InGaZnO4 (amorphous, low density, 4.75 g/cm³), O atom (bonded to 1 In, 1 Ga and 1 Zn; 3.04 Å from the defect) at an O vacancy holding two H (charge 0; as two H on metals; the missing O was bonded to 2 In and 1 Zn; nearest metals In at 2.1 Å, In at 2.5 Å, Zn at 2.5 Å, Zn at 2.6 Å and Zn at 3.7 Å) / r2SCAN (remark: not checked against measurements; a learned potential made the glass; with the core hole its sign may differ) / O 1s binding energy shift in the initial-state approximation, relative to the O mean in the pristine film 0.34 eV / initial-state oxygen 1s core-electron binding energy minus that of the same atom without the defect -0.05 eV
cubic GaSb, Y incorporated on the Ga sublattice (Y_Ga) / DD-RSH-CAM / distance between Y and its nearest neighbor Sb in the 0 charge state 2.93 Å / displacement of Y from the lattice site in charge state 0 2.27 Å
(101) face of alpha-cristobalite SiO2 carrying 4.9 hydroxyls per square nanometre as single silanols, N atom (in a molecule with no bond to the surface; bonded to 2 C; accepting an H bond from O) of intact adsorbed imidazole, coverage 0.61 per nm² / r²SCAN+rVV10 / min. N-C bond distance 1.32 Å / longest N–C bond length 1.38 Å / H···acceptor distance of the hydrogen bond accepted from O 1.59 Å / height above the topmost non-hydrogen atom of the adsorbate-free surface 1.4 Å
amorphous InGaZnO_x (In/Ga/Zn molar ratio 4/1/1), O atom (neighbours Zn at 1.92 Å (which has 4 O), In at 2.16 Å (6 O), In at 2.17 Å (6 O), In at 2.24 Å (5 O)), defect-free, quenched sample 4, 1 eV broadening, energy scale calibrated to ZnO's measured peak / LAK with a full core hole on r²SCAN geometries (remark: not checked against measurements; a learned potential made the glass) / O K-edge absorption cross section at the 1st of 3 peaks 0.99 Mb / O K-edge XANES peak height (absolute cross section, 2nd of 3 peaks) 0.86 Mb / O K-edge XANES intensity at the top of peak 3 of 3 (as a cross section) 0.87 Mb